vdW-DF run on NbW3Se8 (space group Imm2) finished: N(E) within ~0.4 eV of E_F = 0.289 states/eV per atom
rev-vdW-DF2 run on Pd4Cu5 (space group No. 71) finished: N(E) within ~0.4 eV of E_F = 0.595 states/eV per atom
DFT (LDA) run on SiTe (space group No. 164) (remark: doubtful) finished: N(E) within ~0.4 eV of E_F = 0.177 states/eV per atom
AM05 run on Sn3Ge5 (space group P-43m) finished: N(E) within ~0.4 eV of E_F = 0.078 states/eV per atom
DFT-HSE06 run on NiAu3As8 (space group No. 148), neutral Au monovacancy, calculated in a cell of 24 atoms finished: N(E) within ~0.4 eV of E_F = 0.325 states/eV per atom
DFT-r2SCAN run on Zr5C4N (space group Immm) finished: N(E) within ~0.4 eV of E_F = 0.156 states/eV per atom
DFT-r2SCAN run on Rh3InGaS2 (space group No. 166) finished: N(E) within ~0.4 eV of E_F = 0.382 states/eV per atom, G_VRH = 54.19 GPa, Hill Young's modulus E_H = 141.5 GPa, C11 = 217.5 GPa, C12 = 80.23 GPa, C13 = 73.38 GPa
DFT-HSE06 run on La6ZrO12 (space group No. 148), neutral Cu interstitial defect, calculated in a cell of 38 atoms finished: N(E) within ~0.4 eV of E_F = 0.009 states/eV per atom, M_tot per cell = 1 μB, largest single-site spin moment (m_max) = 0.543 μB
HISS run on Sc2Fe3Ir (space group No. 166), neutral Sc monovacancy, calculated in a cell of 24 atoms finished: N(E) within ~0.4 eV of E_F = 0.366 states/eV per atom, spin polarization near the Fermi level = -28.25 %, M_tot per cell = 29.78 μB, largest single-site spin moment (m_max) = 3.185 μB
DFT-PBEsol run on MgScPt4Si2 (space group Amm2), neutral Pt vacancy (site 2 of 2), 24-atom cell finished: N(E) within ~0.4 eV of E_F = 0.353 states/eV per atom
MVS run on Hf8Al4CN3 (space group No. 164), neutral N monovacancy (site 1 of 2), calculated in a cell of 48 atoms finished: N(E) within ~0.4 eV of E_F = 0.347 states/eV per atom
DFT-HSE06 run on Ti4N2PSb (space group No. 187) finished: N(E) within ~0.4 eV of E_F = 0.404 states/eV per atom
BEEF-vdW run on SrCuO2 (space group Cmcm), Rb substituting for Sr, 1 in 8 finished: N(E) within ~0.4 eV of E_F = 0.173 states/eV per atom
HSE12s run on Y4Zn3Al (space group No. 47), Zr incorporated on the Y sublattice (next to 2 Al and 6 Zn), 1/16 substitution finished: N(E) within ~0.4 eV of E_F = 0.596 states/eV per atom
DFT-PBEsol run on Au7AgIn6Sn2 (space group No. 25), Bi incorporated on the Sn sublattice (next to 2 Ag and 5 Au), 1/4 substitution finished: N(E) within ~0.4 eV of E_F = 0.324 states/eV per atom
DFT-HSE06 run on Ca3Mg4La (space group P4/mmm), neutral Mg vacancy (next to 4 Ca and 4 La), 32-atom cell finished: N(E) within ~0.4 eV of E_F = 0.787 states/eV per atom